Computed values

- Sb4Te5Se [R-3m]: r²SCAN+rVV10 D_calc 6.25 g/cm³, signed distance to the hull of all other phases (positive above) -3 meV per atom, cohesive energy 2.80 eV/atom